When the appearance of O⁺ from gaseous NbOCl<sub>2</sub> under electron impact (co-products: NbCl<sub>2</sub> + 2 e⁻) is calculated with ωB97M-V//ωB97X-D3(BJ) (remark: not checked against measurements), the thermochemical threshold E<sub>th</sub>(0 K) is 21.00 eV.
When Mg_Ga point defect in suspended monolayer GaS is calculated with rev-vdW-DF2, the favored charge state with the Fermi energy at the gap centre is -1 e.
We ran hybrid DFT (HSE06) on V_O in a-In-Zn-O (In:Zn = 1:5) (150-atom supercell, sample 4, E<sub>F</sub> at the CBM, referenced to ½O<sub>2</sub>) (remark: a learned potential made the glass; not checked against measurements; corrected for the glass's own relaxation) and found that its formation energy E^f[X^q] of the lowest-energy site, q = +2 is 1.72 eV and its formation energy E^f[X^q] of the lowest-energy site, q = 0 is 2.74 eV.
When an O atom (bonded to 4 In; 2.69 Å from the defect) at interstitial H (charge -1; as H on metal; nearest metals In at 1.8 Å, In at 2.7 Å, In at 2.7 Å, In at 3.1 Å and In at 3.1 Å) in amorphous In-Ga-Zn oxide (In:Ga:Zn = 10:1:1) is calculated with DFT (r2SCAN) (remark: not checked against measurements; a learned potential made the glass; usually not the lowest form at this charge; without the cell's charged background, about 0.2 eV higher per unit of positive charge; with the core hole its sign may differ), the initial-state ΔBE(O 1s) vs. the O mean in the defect-free film is 0.25 eV and the initial-state O 1s core-level binding energy shift relative to the same atom in the defect-free structure is -0.01 eV.
When the reaction SiH4(g) + H* → SiH3* + H2(g) (exchange with a surface group; the molecule's H atom bonds to the surface group's H atom, and the rest of the molecule stays on the surface) at a surface P atom on In<sub>0.5</sub>Ga<sub>0.5</sub>P(001)-(2×2), H-covered (one H per dimer, 1.28 nm² cell) is calculated with transition-state theory on RPBE//r2SCAN+rVV10 (remark: not checked against measurements; one random arrangement of the alloy), the decadic logarithm of the rate per available site in 1/s, from the gas phase over the barrier, at 1 Torr and 400 °C is -11.3, the decadic logarithm of the rate per available site in 1/s, from the gas phase over the barrier, at 1 Torr and 550 °C is -8.8 and the decadic logarithm of the rate per available site in 1/s, from the gas phase over the barrier, at 1 Torr and 700 °C is -7.0.
When volume diffusion of oxygen in rhodium is calculated with DFT (r2SCAN) (remark: this method missed its lab check), the migration barrier of the interstitial O is 1.53 eV.
When the reaction SiH<sub>3</sub>Br(g) → SiH<sub>3</sub>(g) + Br(g) is calculated with ωB97M-V//ωB97X-D3(BJ) (remark: not checked against measurements), the dissociation energy at 0 K is 3.90 eV.
We ran B2GP-PLYP-D3(BJ)//ωB97X-D3(BJ) on the gas-phase dissociation HfMeCl3 → HfMeCl2 + Cl (remark: not checked against measurements) and found that its dissociation energy at 0 K is 5.45 eV.
When silicon (space group Fd-3m) with a substitutional arsenic concentration of 1.5×10²¹ atoms/cm³ (3.12 at.%) (periodic dopants in charge state q = 0, undoped lattice parameters from r2SCAN, w/o SOC) is calculated with DFT (r2SCAN) (remark: not checked against measurements), the free-electron count per dopant is 1.
When the reaction Si2H6(g) → Si2H5* + H* (dissociative adsorption) at the two atoms of one dimer (bare Si and bare Si) on clean Si(001)-2×1, strained by +1.5% in its plane (2.44 nm² cell) is calculated with transition-state theory on rev-vdW-DF2//r2SCAN+rVV10 (remark: r2SCAN+rVV10 missed its lab check on barriers), the decadic logarithm of the rate per available site in 1/s, from the gas phase over the barrier, at 1 Torr and 400 °C is 3.5, the decadic logarithm of the rate per available site in 1/s, from the gas phase over the barrier, at 1 Torr and 600 °C is 3.0, the decadic logarithm of the rate per available site in 1/s, from the gas phase over the barrier, at 1 Torr and 800 °C is 2.7, the decadic logarithm of the rate per available site in 1/s, from the gas phase over the barrier, at 1 Torr and 1000 °C is 2.6, the log10 k<sub>ads</sub>→TS (k in s⁻¹) at 400 °C is 10.0 and the log10 k<sub>ads</sub>→TS (k in s⁻¹) at 600 °C is 10.4.
When the B<sub>Se</sub> defect in As<sub>2</sub>Se<sub>3</sub> (C2/m) (at the 4i position with 3 As nearest neighbours at 2.59 Å on average) is calculated with DD-RSH-CAM (remark: this charge state isn't settled), the shortest B–Se separation, defect charge +1 is 1.90 Å, the off-center displacement of B (charge state +1) is 0.45 Å, the shortest B–Se separation, defect charge -2 is 1.94 Å and the off-center displacement of B (charge state -2) is 0.43 Å.
When an F atom (bonded to C; F-C 1.31 Å) of intact adsorbed hexafluorobutadiene on hydroxylated monoclinic HfO2(-111), with 2.3 terminal OH and 2.3 bridging OH per nm² (coverage 0.76 per nm²) is calculated with r2SCAN ΔSCF on r2SCAN+rVV10 geometries (remark: its lab check passed, but had no case like this; a bond of the surface opens), the F 1s XPS peak position on a binding-energy scale zeroed at the adsorbate-free surface's vacuum level and calibrated with one measured line is 693.29 eV.